DFT results

Q: What does r2SCAN + T-matrix and Boltzmann transport give for Fe_B in cubic BN ([defect] = 1×10²⁰ cm⁻³, q = +1, ignoring scattering from mobile carriers) (remark: this method missed its lab check on dopants that give free carriers; the defect's scattering is probably a little low)?
A: The mean phonon-defect scattering rate (3 THz) is 0.48 ns⁻¹, the mean phonon-defect scattering rate (4 THz) is 2.0 ns⁻¹, the mean phonon-defect scattering rate (6 THz) is 32 ns⁻¹, the mean phonon-defect scattering rate (8 THz) is 550 ns⁻¹, the mean phonon-defect scattering rate (12 THz) is 84 ns⁻¹ and the mean phonon-defect scattering rate (16 THz) is 93 ns⁻¹.

Task: estimate the HSE06 (partly with r2SCAN force constants) + T-matrix and Boltzmann transport result for interstitial Cu in zinc-blende GaAs (F-43m) (charge +1, no free-carrier scattering, 1e20 defects/cm³) (remark: the same calculation in r2SCAN missed its lab check on dopants that give free carriers; the defect's scattering is probably a little low; rough, as it relaxed to another structure than r2SCAN's; that move may be an artifact of one k-point).
Answer: mean phonon-defect scattering rate (0.5 THz) 0.043 ns⁻¹, mean phonon-defect scattering rate (1 THz) 2.2 ns⁻¹, mean phonon-defect scattering rate (1.5 THz) 190 ns⁻¹, mean phonon-defect scattering rate (2 THz) 58 ns⁻¹, mean phonon-defect scattering rate (3 THz) 58 ns⁻¹ and mean phonon-defect scattering rate (4 THz) 7.4 ns⁻¹